crystal	space group	case	method	remark	result
cubic ZnTe	-	Sn_Zn center	r2SCAN+rVV10 with HSE06 band edges	such peaks were too low in GaN	luminescence band maximum for radiative capture of an electron by the defect with charge +1 0.82 eV
A-La2O3	-	Ru_La center	r2SCAN with HSE06 band edges	such peaks were too low in GaN	luminescence band maximum for radiative capture of an electron by the defect with charge +2 2.08 eV
HfZrO4	Cmmm	interstitial Cu	r2SCAN with HSE06 band edges	a lower state may be missing; such peaks were too low in GaN	luminescence band maximum for radiative capture of an electron by the defect with charge +2 1.80 eV
paratellurite (TeO2)	-	H_O center	r2SCAN with HSE06 band edges	such peaks were too low in GaN; this method missed its lab check on levels	luminescence band maximum for radiative capture of a hole by the defect with charge -1 1.64 eV
rhombohedral YOF	R-3m	P_O center	r2SCAN with HSE06 band edges	such peaks were too low in GaN; this method missed its lab check on levels	luminescence band maximum for radiative capture of an electron by the defect with charge 0 2.38 eV
rutile GeO2	P42/mnm	P_O center	r2SCAN with HSE06 band edges	such peaks were too low in GaN; this method missed its lab check on levels	luminescence band maximum for radiative capture of a hole by the defect with charge -1 2.54 eV
zinc-blende ZnSe	F-43m	Ti on Zn's site	r2SCAN with HSE06 band edges	such peaks were too low in GaN; this method missed its lab check on levels	luminescence band maximum for radiative capture of a hole by the defect with charge 0 1.17 eV
2H-MoS2	P63/mmc	I on S's site	r2SCAN+rVV10 with HSE06 band edges	such peaks were too low in GaN; this method missed its lab check on levels	luminescence band maximum for radiative capture of a hole by the defect with charge 0 1.01 eV
InAl7N8	Cm	H_N center, ordered alloy, 4b site with 3 Al and 1 In nearest neighbors at an average distance of 1.92 Å	r2SCAN with HSE06 band edges	such peaks were too low in GaN	luminescence band maximum for radiative capture of a hole by the defect with charge 0 1.56 eV
B-Ta2O5	-	Cr_i center	r2SCAN with HSE06 band edges	a lower state may be missing; an unsure finite-size correction; such peaks were too low in GaN	luminescence band maximum for radiative capture of an electron by the defect with charge +4 2.16 eV
wurtzite GaN	P63mc	Ta_i center	r2SCAN with HSE06 band edges	a lower state may be missing; an unsure finite-size correction; the guest may have taken a host atom's site; such peaks were too low in GaN	luminescence band maximum for radiative capture of a hole by the defect with charge +2 1.73 eV
h-BN	P63/mmc	Nb on B's site	r2SCAN+rVV10 with HSE06 band edges	such peaks were too low in GaN	luminescence band maximum for radiative capture of a hole by the defect with charge 0 2.39 eV